First-principles data

MoVS4 in P-3m1, trigonal
functional: DFT (LDA)
electronic DOS in a window of about ±0.4 eV centered on the Fermi energy: 0.361 states/eV per atom
electron spin polarization in an energy window around EF: -7.75 %
largest atomic spin magnetic moment: 0.395 μB